First-principles data

Ta3Zn2N (space group P4132), (001) surface, 3.5 Å film by DFT (PBEsol) (remark: doubtful: the k-mesh, or the interpolation on it, may be too coarse) → vacuum work function 4.09 eV
GaLa$_2$Rh$_2$ (space group Cmce) by SG4 → electronic DOS in a window of about ±0.2 eV centered on the Fermi energy 0.838 states/eV per atom